Computed values

Formula & Space group & Case & Method & Calculated band gap [eV] \\
\hline
MgAl2Se2S2 & P-4 & - & PBEsol & 2.9 \\
titanium tritelluride & P2_1/m & - & M06-SX & 0.0 \\
YPd5Al2 & I4/mmm & at 10 GPa & r2SCAN & 0.0 \\
TiNi4Au & F-43m & at 5 GPa & SCAN & 0.0 \\
PbCdS2 & I-42d & on the lattice of PbZnS2 & r2SCANh & 2.1 \\
Ti2V4MoWGe4 & Cm & - & HSE06 & 0.0 \\
Sn3SSe2Te3 & P3m1 & on the lattice of Pt3SSe2Te3 & HSEsol & 0.0 \\
In2Ga2S3Se & R3m & - & r2SCANh & 1.8 \\
Sr2RuBiO6 & Fm-3m & - & HSE06 & 1.1 \\
Co2Ga2Ge & P-3m1 & - & LDA & 0.0 \\
Ag2GeS2Te & Cmc2_1 & on the lattice of Ag2SnS2Te & r2SCAN+rVV10 & 0.7 \\
B4BiAsSb2 & Amm2 & +1.6% biaxial strain in the (001) plane & B3PW91 & 1.4 \\